First-principles data

LAK on r2SCAN geometries gives a Ga atom (bonded to 4 O at 1.79 to 1.86 Å) in amorphous InGaZnO4 (defect-free, quenched sample 8) (remark: such values missed their lab check; a learned potential made the glass) a quadrupole coupling C_Q of ⁷¹Ga of -12.2 MHz.